Formula	Symmetry	System	Functional	Remark	Result
2H-tungsten(IV) selenide	-	titanium substituting for tungsten, 2H polytype, at the measured lattice, charge 0, atom: Se with 1 Ti at 2.52 Å and 2 W at 2.52 Å, 2.5 Å from the defect	r²SCAN	the ground state's spin is unsure	QTAIM atomic charge of Se in the ground state -0.63 e
cubic gallium(III) arsenide	F$\bar{4}$3m, cubic	Se_As at the ESF on the (111) plane, in the q = +1 charge state	r²SCAN (VASP)	-	QTAIM charge of Se in the site adjacent to the fault plane -0.7 e; d$_{min}$(Se–Ga) at the site closest to the fault plane 2.566 angstrom; off-center displacement of Se at the site closest to the fault plane 0.00 angstrom; net atomic charge of Se from Bader analysis, far from the fault -0.7 e; minimum Se–Ga distance far from the fault plane 2.566 angstrom; off-center displacement of Se far from the fault 0.00 angstrom